Simulation summary

| Compound | Symmetry | Case | Method | Result |
|---|---|---|---|---|
| C20H12N4NiS8 | P-1 | at 4 GPa | MS-PBEl | N(E) within ~0.4 eV of E_F 0.090 states/eV per atom; spin polarisation near the Fermi level -13.13 %; largest on-site spin moment 0.251 μ_B |
| ZnPd2Y | R-3m | - | PET-OMAD-S (machine-learned potential) | formation enthalpy -0.75 eV/atom |